[PBEsol on r²SCAN geometries] tantalum nitride (space group P-62m), Ru dissolved, rich limits from the elemental reference phases or the onset of spontaneous vacancy formation, neglecting secondary compound phases (remark: the same calculation in r2SCAN missed its lab check; may not be converged with the cell's size; this route is in doubt): equilibrium activation energy of diffusion by Ta vacancies, from its most stable site (Ta-rich) = 6.57 eV, equilibrium activation energy of diffusion by Ta vacancies, from its most stable site (N-rich) = 3.88 eV
[PBEsol on r²SCAN geometries] ditantalum nitride (space group P-31m), K dissolved, rich limits from the elemental reference phases or the onset of spontaneous vacancy formation, neglecting secondary compound phases (remark: the same calculation in r2SCAN missed its lab check): equilibrium activation energy of diffusion by Ta vacancies, from its most stable site (Ta-rich) = 6.35 eV, equilibrium activation energy of diffusion by Ta vacancies, from its most stable site (N-rich) = 4.76 eV
[optB86b-vdW on r²SCAN geometries] tantalum hemicarbide (space group P-3m1), Nb dissolved, rich limits from the elemental reference phases or the onset of spontaneous vacancy formation, neglecting secondary compound phases (remark: the same calculation in r2SCAN missed its lab check): equilibrium activation energy of diffusion by Ta vacancies, from its most stable site (Ta-rich) = 8.46 eV, equilibrium activation energy of diffusion by Ta vacancies, from its most stable site (C-rich) = 7.46 eV